First-principles data

trigonal S9SeSn4V (P3m1) by r2SCAN meta-GGA → magnetic moment per atom 0.1 Bohr magnetons per atom
rhombohedral Ni-Ag-Cu-Sn compound Ni4AgCuSn2 (R3m) by PET-OMat-S (machine-learned potential) → lowest optical-branch frequency at the BZ center (negative for an imaginary mode) 39.19 cm^-1